Simulation summary

DFT-r2SCAN run on SrThB₄C₂ (R3̄m, no. 166), (101̄7) slab finished: surface energy = 1.32 J/m²
DFT-r2SCAN run on MnAuHg (P4/nmm, no. 129), (110) slab finished: surface energy = 0.71 J/m²
DFT-r2SCAN run on Ag₃HgAl₂ (P6̄m2, no. 187), (202̄1) slab finished: surface energy = 0.71 J/m²
DFT-r2SCAN run on Mg₄Cd₄Se₃S₅ (P4̄m2, no. 115), (100) slab (remark: perhaps lowered by a distortion) finished: surface energy = 0.54 J/m²
DFT-r2SCAN run on NiPd₅ (Cmmm, no. 65), (151) slab finished: surface energy = 1.68 J/m²
DFT-r2SCAN run on TaNb₂Re₃ (Pm, no. 6), (101) slab finished: surface energy = 3.03 J/m²
r2SCAN+rVV10 run on CsAgHfTe₃ (Cmcm, no. 63), (001) slab finished: surface energy = 0.40 J/m²
DFT-r2SCAN run on RbTiO₃ (C2/m, no. 12), (110) slab finished: surface energy = 0.49 J/m²
DFT-r2SCAN run on Li3Zn4NbSe4S4 (P-4), (001) surface finished: surface energy = 0.47 J/m²
DFT-r2SCAN run on Ni₇Pt (Fm3̄m, no. 225), (331) slab finished: surface energy = 2.29 J/m²
r2SCAN+rVV10 run on Pt₂Cu (C2/m, no. 12), (001) slab finished: surface energy = 2.06 J/m²
r2SCAN+rVV10 run on CsRb3Cd4Cl12 (Pm), (010) surface finished: surface energy = 0.36 J/m²